[DFT (PBEsol)] (010)-oriented CdAs surface (Pbca, #61), 7.8 Å film: electron affinity = 3.94 eV
[PBEsol+D3] stishovite (SiO2) (P42/mnm), (001) surface, 9.4 Å film: electron affinity = 4.16 eV; vs measured: SiO2 (amorphous): electron affinity 0.9 eV (300 K, approximate)
[HSE06@PBE] (11-20)-oriented Al2O3 surface (R3m, #160), 10.6 Å film: electron affinity = 3.04 eV; vs measured: Al2O3 (phase not stated): electron affinity 1.92 eV
[DFT (PBEsol)] (010)-oriented monoclinic KO3Cl surface (P21/m, #11), 5.6 Å film: electron affinity = 1.36 eV
[DFT-LDA] GeBi2Te4 (R3m), sheet, 1 layer (remark: doubtful): electron affinity = 4.40 eV
[DFT (PBE)] (110)-oriented rock-salt AgCl surface (Fm-3m, #225), 9.6 Å film: electron affinity = 4.51 eV; vs measured: AgCl (Fm-3m): electron affinity 3 eV
[PW91] (100)-oriented ordered Mg0.8Cd0.2S surface (I-4m2, #119), 4.0 Å film: electron affinity = 2.94 eV
[r2SCAN meta-GGA] ZrO2 (Pca21), (100) surface, 5.3 Å film: electron affinity = 3.40 eV; vs measured: ZrO2 (phase not stated): electron affinity 2.4 eV
[DFT (PBEsol)] (110)-oriented zinc-blende Si0.5Sn0.5 surface, 6.4 Å film, hydrogen-capped: electron affinity = 3.38 eV
[DFT (PBEsol)] lautite (CuAsS), (010) surface plane, 3.8 Å film: electron affinity = 5.00 eV
[WC] NbAlN2Br2 (Pm, #6), freestanding sheet, 2 layers: electron affinity = 4.56 eV
[HSE06@PBE] ZrSeS, freestanding sheet: electron affinity = 4.85 eV
[DFT-LDA] GeAsSe, freestanding sheet: electron affinity = 4.04 eV
[DFT-LDA] YOI (P4/nmm, #129), freestanding sheet, 1 layer: electron affinity = 2.99 eV
[PBE0@PBE] ZnSn3O4 (I4mm, #107), freestanding sheet, 1 layer (remark: doubtful): electron affinity = 2.08 eV
[DFT (PBEsol)] Cd5MgS5Se (P31m), (10-10) surface, 12.4 Å film: electron affinity = 4.32 eV
[DFT-LDA] (11-20)-oriented ZnSrBaAs2 surface (P3m1, #156), 4.4 Å film: electron affinity = 2.43 eV
[r²SCAN+rVV10] GeSb2Se4 (R3m, #160), freestanding sheet, 1 layer (remark: doubtful): electron affinity = 5.56 eV
[DFT (PBE)] rock-salt SrS (Fm-3m), (110) surface, 12.8 Å film: electron affinity = 1.94 eV
[HSEsol] (110)-oriented chalcopyrite TlCuSe2 surface, 8.3 Å film: electron affinity = 4.75 eV
[rSCAN] (001)-oriented InCl surface (Cmcm, #63), 11.2 Å film: electron affinity = 3.29 eV
[WC] (11-20)-oriented AlBAsSb surface (R3m, #160), 7.8 Å film: electron affinity = 4.32 eV
[HSE06@PBE] (010)-oriented monoclinic HfO2 surface (P21/c, #14), 5.2 Å film: electron affinity = 1.69 eV; vs measured: HfO2 (phase not stated): electron affinity 2.7 eV
[DFT (PBE)] (010)-oriented PbMgS2 surface (Pmmn, #59), 11.4 Å film: electron affinity = 3.07 eV